| crystal | symmetry | method | result |
|---|---|---|---|
| ordered In0.75Al0.25Sb0.5As0.5 | P3m1, no. 156 | PBEsol | volume 30.0 Å³ per atom |
| C5 Nb2 W1 Zr2 | R-3m, no. 166 | PET-OMAD-S (machine-learned potential) | shear modulus (Hill average) 157.1 GPa; Young's modulus (Hill average) 393.9 GPa; elastic constant C11 461.8 GPa; elastic constant C12 154.6 GPa; elastic constant C13 182.7 GPa; elastic constant C33 434.3 GPa |
| Ga1 Se1 Te1 | P1, no. 1 | HSE06 | theoretical smallest direct gap 1.231 eV |
| S4 Se2 Sn2 Zr1 | C2/m, no. 12 | r2SCAN+D3(BJ) | volume 24.1 Å³ per atom |